| Crystal | Space group | System | Method | Remark | Result | experiment |
|---|---|---|---|---|---|---|
| MgNbCu4 | F-43m | - | vdW-DF-C09 | - | electronic DOS in a window of about ±0.2 eV centered on the Fermi energy 0.816 states/eV per atom | - |
| Ti3S2Se3Te | P3m1 | +3.6% shear strain between [11-20] and [1-100] | r2SCAN+rVV10 | without LO-TO splitting | highest optical phonon frequency at Γ 357 cm^-1 | - |
| Sn3SeS5 | R3 | -0.75% uniaxial strain along [11-20] | rVV10 | - | theoretical bandgap energy 0.80 eV | - |
| Al₄GaP₅ | R3m | - | GGA-PBEsol | - | v_t (polycrystal) 4.166 km/s; Debye characteristic temperature from elastic data 505.1 K | - |
| Ge3Ga3Sb3Se2S | P31m | - | r2SCAN+D3(BJ) | - | electron effective mass m* 0.20 mₑ | - |
| AlGaS₂Se | Cm | - | r2SCAN+D3(BJ)-ATM | doubtful | electron effective mass m* 0.27 mₑ | - |
| Sc2Se3 | P21/m | - | r2SCAN meta-GGA | doubtful | electron effective mass m* 0.81 mₑ | - |
| AlMgSr | P4/nmm | - | DFT-LDA | - | atomic volume 27.7 Å3/atom | - |
| AuTa | P4/nmm | - | N12 | - | electronic DOS in a window of about ±0.2 eV centered on the Fermi energy 1.019 states/eV per atom; mean Fermi velocity ⟨v_F⟩ 3.145 10⁵ m/s | - |
| Th2NAsO | P3m1 | - | GGA-PBEsol | doubtful | total (electronic + ionic) dielectric constant 25.7 | - |
| Ga₃InTe₃S | P3m1 | pressurized to 1.5 GPa | HSE06+D3 | - | frequency of the lowest Γ-point optical mode (negative values denote imaginary frequencies) 21.46 cm^-1 | - |
| SnIn₂I₄ | C2/m | - | HSE06 hybrid DFT | doubtful | electron effective mass m* 0.48 mₑ | - |
| SnSc₄B₂Se | P6̄m2 | - | MACE-MPA-0 (machine-learned potential) | - | elastic constant C44 49.52 GPa; Poisson's ratio (Voigt–Reuss–Hill average) 0.283; isotropic aggregate V_P 5.264 km/s; v_t (polycrystal) 2.897 km/s; Debye characteristic temperature from elastic data 360.0 K | - |
| SnSi₂Ge₂O₉ | C2 | - | HSE06 hybrid DFT | - | theoretical bandgap energy 4.74 eV | - |
| Zn₆S₅O | Pm | - | AM05 | - | ΔH_f -0.89 eV atom⁻¹ | - |
| Ga₂Na₂Se₃Te | C2 | constrained to the Ag₂Ga₂Se₃Te lattice | HSE06 hybrid DFT | without LO-TO splitting | highest optical phonon frequency at Γ 259 cm^-1 | - |
| barium oxide (BaO) | P6₃/mmc | pressurized to 4 GPa | HSE06 hybrid DFT | - | theoretical bandgap energy 3.42 eV | BaO (rocksalt, Fm-3m) at ambient pressure: band gap = 4.0 eV |
| HfZr2N | C2 | +1% uniaxial strain along [100] | DFT-LDA | - | electronic DOS in a window of about ±0.2 eV centered on the Fermi energy 0.624 states/eV per atom | - |
| PbCd₃S₄ | Pm3̄m | - | DFT-LDA | - | electronic DOS in a window of about ±0.4 eV centered on the Fermi energy 0.135 states/eV per atom; G_VRH 36.71 GPa; VRH Young's modulus 95.39 GPa; highest zone-center phonon frequency of the computed cell 233.4 cm^-1; Poisson's ratio (Voigt–Reuss–Hill average) 0.299; isotropic aggregate V_P 4.360 km/s | - |
| InZrHf₂C | P4/mmm | - | SCAN | - | electronic DOS in a window of about ±0.2 eV centered on the Fermi energy 0.498 states/eV per atom | - |
| Zr3C2N | P-3m1 | - | GGA-PBEsol | - | electronic DOS in a window of about ±0.2 eV centered on the Fermi energy 0.181 states/eV per atom; G_VRH 183.4 GPa; VRH Young's modulus 440.7 GPa; elastic constant C11 487.4 GPa; elastic constant C12 123.0 GPa; elastic constant C13 131.3 GPa | - |
| NbTaAsP | Pmm2 | -1% isotropic strain within the (001) plane | r2SCAN-L | - | electronic DOS in a window of about ±0.2 eV centered on the Fermi energy 0.121 states/eV per atom; E(ε) − E(0) 3.907 meV per atom; average in-plane stress (tensile positive) -3.579 GPa | - |
| CdAg₂GeSeTe₃ | Cm | uniaxially strained by -1% along [100] | GGA-PBEsol | - | theoretical bandgap energy 0.00 eV | - |
| HgLi₂SiSe₄ | I4̄ | - | MS2 | - | theoretical bandgap energy 2.44 eV | - |